Simulation summary

Q: What does r²SCAN + harmonic transition-state theory give for the •Ga≡N3 defect near the interface of SiO₂ on polar-face Al₀.₂₅Ga₀.₇₅N (0.6 Å into the Al0.25Ga0.75N from interface 1, the metal face, (0001), of Al0.25Ga0.75N against SiO2, total charge 0, reaction: Ga• + HCl → Ga-Cl + H) (remark: one path at one site in one model; the released atom ends up bonded, not free; an end point may not be fully relaxed; may include a change elsewhere in the stack; more than one step, with one saddle converged; only H's modes are counted; no tunnelling; not checked against measurements)?
A: The hydrogen/deuterium rate ratio of the back reaction at 125 °C is 5.1 and the hydrogen/deuterium rate ratio of the back reaction at 400 °C is 2.6.

Q: What does PBE0-D3(BJ)//ωB97X-D3(BJ) give for the gas-phase dissociative ionization e⁻ + MoCp(allyl)(CO) → MoCp(allyl)⁺ + CO + 2 e⁻ (remark: not checked against measurements; a ground state's spin is unsure)?
A: The thermochemical reaction threshold ΔE(0 K) is 7.98 eV.